## ordered Na0.8Li0.2H(105) slab (Immm)
r²SCAN results
valence band maximum below the vacuum level: 4.32 eV

## rutile manganese(II) fluoride
r2SCAN+U results
calculated smallest direct band-gap energy E_g,dir: 3.69 eV
observed: band gap = 9.0 eV (rutile)

## RbB4CN3 (Amm2)
r2SCAN+rVV10 results
ΔH_f: -1.02 eV per atom

## Be4SiN4 (Pmma), ion: Be, by: vacancy, directions: 1
a search for hops corrected in HSE06 (with a learned potential, which alone relaxed some or all structures) results
activation energy for beryllium migration by the vacancy mechanism along the most favourable path, calculated with HSE06: 0.57 eV